DFT results

a-InGaZnO (In:Ga:Zn = 2:2:1), O atom (bonded to 2 In and 1 Ga; 3.95 Å from the defect) at interstitial H (charge +1; as a hydroxyl; nearest metals In at 2.4 Å, In at 2.6 Å, Ga at 2.7 Å, In at 3.1 Å and In at 3.3 Å) / r2SCAN (remark: such values missed their lab check; a learned potential made the glass; includes a lasting rearrangement of the glass) / quadrupole coupling C_Q of ¹⁷O: 5.27 MHz / field-gradient asymmetry η: 0.30
single Al atom adsorbed at the B step edge (triangular microfacet) of Cu(111) / r2SCAN+rVV10 (remark: this method missed its lab check on barriers; the adatom is metastable, as it's lower once it enters or rearranges the surface) / hopping barrier on the upper terrace: 0.042 eV / hopping barrier along the step's foot: 0.305 eV / barrier for descending the step by a hop, from its upper edge: 0.515 eV / Ehrlich-Schwoebel barrier by a hop (descent saddle less terrace saddle): 0.452 eV / barrier for descending the step by exchange, from its upper edge: 0.064 eV / Ehrlich-Schwoebel barrier by exchange (descent saddle less terrace saddle): 0.000 eV
amorphous ternary oxide containing gallium and zinc in a mole ratio of 5 to 1, Ga atom (bonded to 4 O; 3.52 Å from the defect) at an O vacancy holding one H (charge -1; as H on metal; the missing O was bonded to 3 Ga; nearest metals Ga at 1.3 Å, Ga at 2.0 Å, Ga at 2.4 Å, Ga at 3.0 Å and Ga at 3.5 Å) / LAK on r2SCAN geometries (remark: such values missed their lab check; a learned potential made the glass; metals trap two of the electrons, and in HSE06 such forms are almost never as stable as charge +1) / quadrupole coupling C_Q of ⁷¹Ga: -15.6 MHz
a 2-atom Ag cluster on TiN(111), with a full layer of NH in the places of the next N, unreacted with the surface / PBEsol (remark: the same calculation in r2SCAN+rVV10 missed its lab check; the flat form may be barely stable, or a saddle; an idealized termination) / energy of the heaped or upright form less the flat-lying form: -0.37 eV
Al(N(CH3)2)2(EtCp) adsorbed on Al/Co-terminated CoAl(110) / optB88-vdW//rev-vdW-DF2 (remark: the same calculation in rev-vdW-DF2 missed its lab check) / adsorption energy (negative if bound): -3.20 eV / formation energy (against Al(s), CH4(g), NH3(g) and H2(g)): 6.79 eV
glassy AlF3, reaction Al* + 3 F* + HBr(g) → Al vacancy + AlF2Br(g) + HF(g) at a top Al atom (originally bonded to 5 F), 1.39 nm² cell / ωB97M-V//r2SCAN+rVV10 (remark: r2SCAN+rVV10 missed its lab check on which materials etch; one site of one small amorphous model) / overall reaction energy per atom removed: 4.41 eV
cubic HfN (Fm-3m), Pt_N center, rich limits set by the pure elements or spontaneous vacancies, ignoring other compounds / RPBE on r2SCAN geometries (remark: not checked against measurements) / solution energy (Hf-rich, Pt from bulk Pt): 2.75 eV / solution energy (N-rich, Pt from bulk Pt): 3.52 eV
tetragonal P42/nmc phase of ZrO2 with La (3.12% of cation sites) and Ga (3.12% of cation sites), charge-balanced by vacancies on 1.56% of the O sublattice, stress-free, one quasi-random Zr30LaGaO63 cell / r2SCAN+rVV10 (remark: not checked against measurements) / Hill bulk modulus: 181 GPa / Hill shear modulus: 70 GPa
the gas-phase reaction GaCl2(NMe2) → GaCl(NMe2) + Cl / ωB97M-V//PBE0-D3(BJ) (remark: not checked against measurements) / bond dissociation enthalpy at 298 K: 424.7 kJ/mol / Gibbs energy of reaction at 298 K and 1 bar: 382 kJ/mol / Gibbs energy of reaction at 500 K and 1 bar: 353 kJ/mol / Gibbs energy of reaction at 700 K and 1 bar: 324 kJ/mol
bare Ru(0001), reaction HfCp(NMe2)3 → Hf(C5H5)(NMe2)2* + NMe2* (HfCp(NMe2)3 = (cyclopentadienyl)tris(dimethylamido)hafnium) at a full inhibitor layer of 1,2,4-triazole (bound by triazole → C2H3N3*; 3.8 per nm²), less one molecule per cell,, 1.57 nm² cell / r2SCAN+rVV10 (remark: an unconfirmed saddle) / reacting Hf-N distance at the transition state: 3.57 Å / reacting N-Ru distance at the transition state: 2.02 Å
amorphous InGaZnO4 (cooled at 270 K/ps), Zn atom (bonded to 4 O at 1.90 to 2.07 Å), defect-free, quenched sample 1 / r2SCAN (remark: such values missed their lab check; a learned potential made the glass) / quadrupole coupling C_Q of ⁶⁷Zn: -24.5 MHz / field-gradient asymmetry η: 0.77
gas-phase reaction BMe2(NEt2) → BMe2(NHEt) + C2H4 / transition-state theory on PBE0-D3(BJ) (remark: not checked against measurements) / log10 of the high-pressure rate constant in s⁻¹ (200 °C): -24.3 / log10 of the high-pressure rate constant in s⁻¹ (300 °C): -17.7 / log10 of the high-pressure rate constant in s⁻¹ (400 °C): -13.0
2H-AlN, Pd_Al center / DD-RSH-CAM / emission width at 300 K (electron capture at charge 0): 0.57 eV
formation of MoH(NH2)Br4 from MoBr4 and NH3 by gas-phase oxidative addition / r2SCAN-D4 on a saddle from the learned potential OrbMol-v2 (remark: not checked against measurements; DFT didn't confirm this saddle) / transition-state electronic energy relative to the separated reactants (triplet path): 182.2 kJ/mol
an adlayer of atomic C on Sc/Si-terminated ScSi(010) (axes c < a < b), 1.16 nm² cell / r2SCAN+rVV10//rev-vdW-DF2 (remark: not checked against measurements; the surface itself rearranges; may be far too high, as forms that rebuild the surface were set aside) / mean formation energy per adsorbate (10.3 per nm², against CH4(g) and H2(g)): 2.19 eV
wurtzite Al0.75Sc0.25N with 2.08% Zn on the cation sublattice and 2.08% O on the anion sublattice, stress-free, one quasi-random Al35Sc12ZnN47O cell, lowest unconstrained path found for polarization reversal in 48 formula units / r2SCAN (remark: not checked against measurements) / switching barrier: 76.0 meV per formula unit